| crystal | symmetry | case | theory | remark | result |
|---|---|---|---|---|---|
| NaLa₂C₃O₉F | P6̄m2 | - | PBEsol | doubtful: two programs disagree under PBEsol | CBM effective mass 2.50 m_0 |
| Zn₄OTe₃ | P4̄3m | under biaxial strain of +1.5% in the (001) plane | PBEsol | doubtful | electronic DOS in a window of about ±0.2 eV centered on the Fermi energy 0.236 states/eV per atom |